Simulation summary

- a-In–Ga–Zn–O with cation ratio In:Ga:Zn = 5:1:6, O atom (of a hydroxyl; neighbours Zn at 1.94 Å (which has 4 O), Zn at 2.22 Å (5 O), In at 2.26 Å (6 O); H at 0.991 Å; 0.99 Å from the defect) at interstitial H (charge +1; as a hydroxyl; nearest metals Zn at 2.2 Å, Zn at 2.3 Å, Zn at 2.4 Å, In at 2.8 Å and In at 2.9 Å): r2SCAN meta-GGA (remark: such values missed their lab check; a learned potential made the glass; the sign means little, as η is near 1) quadrupole coupling C_Q of ¹⁷O 4.42 MHz, field-gradient asymmetry η 0.94
- CNH on Si-terminated TaSi2(10-12): rev-vdW-DF2 net Bader charge on the adsorbate -2.20 e, work function change on adsorption (one adsorbate per 1.53 nm²) -0.20 eV, highest harmonic wavenumber of the adsorbate 3332 cm-1
- the reaction Mo(NH2)Cl5* → Mo(NH)Cl5* + H* on Mo/N-terminated β-Mo2N(001): harmonic transition-state theory on rev-vdW-DF2 (remark: this method missed its lab check on barriers) log10 of the forward rate constant in s⁻¹ (200 °C) 2.3, log10 of the forward rate constant in s⁻¹ (300 °C) 4.3, log10 of the forward rate constant in s⁻¹ (400 °C) 5.7, log10 of the backward rate constant in s⁻¹ (300 °C, per site at unit coverages) 3.2
- AlCl3 on β-Si3N4(0001) with 6.0 F and 6.0 NH per nm², coverage 0.67 per nm², intact: rev-vdW-DF2//r²SCAN+rVV10 (remark: not checked against measurements; counts from the monomer, though the vapour can be largely dimers) adsorption energy (negative if bound) -0.89 eV
- Fe(CO)2 + F⁻ channel of DEA to gaseous FeF(CO)2: CCSD(T)//ωB97X-D3(BJ) (remark: not checked against measurements; a ground state's spin is unsure; spin-contaminated) thermochemical threshold energy at 0 K 1.55 eV
- atomic F adsorbed on GaN(10-10), with one NH2 on each top Ga and one H on each top N, coverage 1.01 per nm²: r²SCAN+rVV10 (remark: at best metastable, as a reacted form is lower in r2SCAN+rVV10) net Bader charge on the adsorbate -0.83 e, vacuum level shift on adsorption 0.24 eV, magnitude of the adsorbate's Hirshfeld spin moment 0.00 μB
- rock salt Al0.75Sc0.25N with Zn on 12.5% of the cation sites and compensating vacancies on 4.17% of the N sites, stress-free, one quasi-random Al30Sc12Zn6N46 cell: HSE06 on r²SCAN+rVV10 geometries (remark: this method missed its lab check) theoretical band gap (counting any defect levels) 1.99 eV
- ligand redistribution MoOCl4(g) + AlH3(g) → MoH(O)Cl3(g) + AlH2Cl(g): PW6B95-D3(BJ)//ωB97X-D3(BJ) (ωB97X-V for some structures) (remark: not checked against measurements) transition-state enthalpy at 298 K (relative to the separated reactants, singlet path, step 2 of 2) -96.8 kJ/mol
- hcp Ru (21-31) twin boundary, Cu segregant, substituting for Ru 2.2 Å from the boundary plane, one solute atom per 0.93 nm²: r2SCAN meta-GGA (remark: this method missed its lab check) segregation energy from a substitutional site in bulk Ru (negative if bound) -0.41 eV
- gas-phase dissociative electron attachment e⁻ + InH3(PMe3) → InH3⁻ + PMe3: ωB97M-V//ωB97X-D3(BJ) (remark: not checked against measurements) thermochemical threshold energy at 0 K 0.32 eV
- amorphous Ga2O3, O atom (bonded to 3 Ga; 3.24 Å from the defect) at interstitial H (charge -1; as a hydroxyl; nearest metals Ga at 2.6 Å, Ga at 2.6 Å, Ga at 2.8 Å, Ga at 2.8 Å and Ga at 2.9 Å): r2SCAN meta-GGA (remark: not checked against measurements; a learned potential made the glass; metals trap two of the electrons, and in HSE06 such forms are almost never as stable as charge +1; without the cell's charged background, about 0.2 eV higher per unit of positive charge; with the core hole its sign may differ) initial-state O 1s binding-energy shift (relative to its element's mean in the defect-free film) -0.18 eV, initial-state O 1s binding-energy shift (relative to the same atom without the defect) 0.03 eV
- OH-terminated SiO2(101) (α-cristobalite, single silanols, 4.9 OH nm⁻²), etch step (*O)3Si(SH) + HF(g) + H2O(g) → (*O)2SiF(SH) + *OH + H2O(g) (HF breaking the Si-O back bond, with H2O as the proton's relay), 1.63 nm² cell: transition-state theory on RPBE//r²SCAN+rVV10 (remark: r2SCAN+rVV10 missed its lab check on barriers; the products lie above the transition state) log10 of the rate constant of crossing the barrier in s⁻¹ (from the adsorbed state, 25 °C) -15.9, log10 of the rate constant of crossing the barrier in s⁻¹ (from the adsorbed state, 250 °C) -3.5, log10 of the rate constant of crossing the barrier in s⁻¹ (from the adsorbed state, 600 °C) 3.1
- the gas-phase dissociative electron attachment e⁻ + Hf(vinyl)(OMe)3 → Hf(vinyl)(OMe)2 + OCH3⁻: B2GP-PLYP-D3(BJ)//ωB97X-D3(BJ) (remark: not checked against measurements) thermochemical threshold energy at 0 K 3.87 eV
- gas-phase dissociation Zn(Me-amd)2⁺ → Zn(Me-amd) + Me-amd⁺ (rearranged), Me-amd: N,N'-dimethylacetamidinato: ωB97M-V//ωB97X-D3(BJ) (remark: not checked against measurements) dissociation energy at 0 K 4.95 eV
- Al- and Ta-codoped o-Hf0.5Zr0.5O2 (Pca2₁), Al at 6.25% and Ta at 6.25% of the cation sublattice, stress-free, one quasi-random Hf14Zr14Al2Ta2O64 cell, uniform polarization reversal with oxygen crossing the cation planes, through Pbcm: r²SCAN+rVV10 (remark: this method missed its lab check; real films switch at far lower fields) intrinsic coercive field from the path's steepest slope (forward) 14.8 MV/cm, intrinsic coercive field from the path's steepest slope (backward) 15.8 MV/cm
- 2H-WSe2 (P63/mmc) substitutionally doped with vanadium to 5.0×10²⁰ cm⁻³ (3.12% of the tungsten sites), bulk layered crystal, periodic array of neutral dopants, at the undoped r2SCAN+rVV10 lattice, no spin-orbit coupling: r²SCAN on r²SCAN+rVV10 geometries (remark: not checked against measurements; the sampled k-points may miss some valleys) Fermi level below the valence band edge 0.217 eV, Fermi level below the conduction band edge 1.313 eV